Calculated properties

| compound | space group | system | functional | remark | result | expt. |
|---|---|---|---|---|---|---|
| Nb3SiC | Cmcm | - | r2SCAN | - | elongation of the Wulff shape 1.27; Wulff shape flatness 1.01; dominant facet family's share of the equilibrium crystal shape (ECS) area 58 %; average surface energy γ_avg of the Wulff particle 2.27 J/m²; 5 nm particle formation energy -0.434 eV per atom; sphericity Ψ of the equilibrium particle shape 0.89 | - |
| NaLi2BO3 | Pmmn | - | r2SCAN | - | ρ 2.40 g/cm3; ΔE vs. competing phases 36 meV per atom; cohesive energy 5.00 eV per atom | NaLi2BO3 (P21/c): density 2.28 g/cm³ (single crystal, directly measured density) |
| (130) AgNbO2F2 surface | Cmmm | - | r2SCAN | perhaps lowered by a distortion | surface formation energy 0.38 J/m² | - |
| BaHgSe | P4/nmm | - | r2SCAN+rVV10 | - | E_form -1.48 eV per atom | - |
| (102) InGa3Ge2S2 surface | P2221 | - | r2SCAN | - | surface formation energy 0.65 J/m² | - |
| (001) Cs3MgCl5 surface | I4/mcm | - | r2SCAN+rVV10 | - | surface formation energy 0.30 J/m² | - |
| TiBeSi | P63/mmc | - | r2SCAN | - | E_form -0.55 eV per atom | - |
| RuAsTe | P21/c | - | r2SCAN+rVV10 | - | ρ 8.52 g/cm3; ΔE vs. competing phases -50 meV per atom; cohesive energy 4.56 eV per atom | density 8.58 g/cm³ (arsenopyrite type, 298 K, X-ray density) |
| (010) Hf2Zr4AgHg surface | Pmmm | - | r2SCAN+rVV10 | - | surface formation energy 2.04 J/m² | - |
| Zr5TiNi6As5P | P21/m | - | r2SCAN | - | ρ 7.84 g/cm3; ΔE vs. competing phases 28 meV per atom; cohesive energy 5.35 eV per atom; N(EF) 0.48 per eV per atom | - |
| RbAlGeO4 | P31c | - | r2SCAN | - | E_form -2.46 eV per atom | - |
| PaS2 | P-3m1 | - | r2SCAN+rVV10 | the magnetic order is undecided | maximum atomic magnetic moment μ_max 0.90 μB; spontaneous magnetization 0.14 T; FM stabilisation energy against the most favourable competing order 0.0 meV per magnetic atom | - |
| (0001) SnONH surface | R3m | - | r2SCAN+rVV10 | may be polar | surface formation energy 0.77 J/m² | - |
| Ce2HfO5 | C2/c | - | r2SCAN | - | atomic volume 14.8 Å³ per atom | - |
| Ni7FeGe8Te8O48 | P-3 | - | r2SCAN+U | - | net magnetic moment μ 0.03 μ_B/atom | - |
| ScTi15O32 | I-4m2 | - | r2SCAN | - | E_form -3.30 eV per atom | - |
| TiIn31P32 | P-43m | (210) surface | r2SCAN+rVV10 | - | surface formation energy 1.13 J/m² | - |
| Zr4Mn3Fe3Ni2 | R-3m | - | r2SCAN | - | E_form -0.20 eV per atom | - |
| Ti2TaO3 | P4/mmm | - | r2SCAN | - | net magnetic moment μ 0.00 μ_B/atom | - |
| (210) CsAgTe surface | Pmma | - | r2SCAN | - | surface formation energy 0.18 J/m² | - |
| Ti8IrPt7Ge8 | F-43m | - | r2SCAN | - | bulk modulus B0 169 GPa | - |
| Ni7CuSi16 | Fm-3m | - | r2SCAN | - | ρ 4.84 g/cm3; ΔE vs. competing phases 44 meV per atom; N(EF) 0.32 per eV per atom | - |
| TaIO5 | Pm | - | r2SCAN | - | atomic volume 15.1 Å³ per atom | - |
| MoSiO5 | P4/n | - | r2SCAN+U | - | bulk modulus B0 40 GPa | - |